First-principles data

A surface Zn atom (bonded to 3 O, and to Xe of the adsorbate; 1.9 Å below the adsorbate-free surface's top heavy atom) beside reacted XeF2 (split into Xe (on Zn) and 2 × F (on Ga)) on clean amorphous InGaZnO₄ (adsorption density 0.86 nm⁻²) was studied in r2SCAN ΔSCF on r2SCAN+rVV10 geometries (remark: its lab check passed, but had no case like this; one small patch, and a learned potential made the glass; its calibration, in a metal, may not carry over; other products may be lower), where its Zn 2p3/2 core-electron binding energy (CEBE) from the adsorbate-free substrate's vacuum level on a scale anchored to one measured line equals 1027.74 eV.
Within PBEsol ΔSCF on r2SCAN+rVV10 geometries, a surface Zn atom (bonded to 3 F and O, and to Cl of the adsorbate; 1.4 Å below the adsorbate-free surface's top heavy atom; Zn-F 1.94 to 2.03 Å, Zn-O 2.09 Å, Zn-adsorbate Cl 2.45 Å) beside reacted HfCl4 (split into Cl3Hf (on F, O and Zn) and Cl (on Zn)) on fluorinated wurtzite ZnO(10-10), with 11.9 F per nm² (adsorption density 0.75 nm⁻²) (remark: its lab check passed, but had no case like this; the surface is metastable, as it has a lower form; its calibration, in a metal, may not carry over; other products may be lower) is found to have a Zn 2p3/2 core-electron binding energy (CEBE) from the adsorbate-free substrate's vacuum level on a scale anchored to one measured line of 1028.05 eV.